First-principles data

| crystal | case | functional | result |
|---|---|---|---|
| gas-phase reaction SiH2FN(CH3)2 + HF → SiHF2N(CH3)2 + H2 | - | ωB97X-D3(BJ) | new Si–F bond length in the first product 1.60 Å; Mayer bond order of the new Si-F bond in the first product 1.12; Hirshfeld atomic charge of silicon in product 1 0.52 e; length of the new H-H bond in the second product 0.76 Å; Mayer bond order of the new H-H bond in the second product 1.00 |
| gas-phase reaction MoO2Br2 + SiF(OSiH3)3 → MoO(OSi(OSiH3)3)Br2F | second reactant: a molecular model of a fluoride; surface modeled: silica | ωB97X-D3(BJ) | interatomic distance of the former Si–F bond in the product 4.85 Å; Mayer bond order (MBO) of the newly formed Si–O bond in the product 0.94 |